Calculated properties

Crystal & Symmetry & Method & K0 [GPa] \\
\hline
BaGaGeH & P3m1 & PET-OMAD-S (machine-learned potential) & 45 \\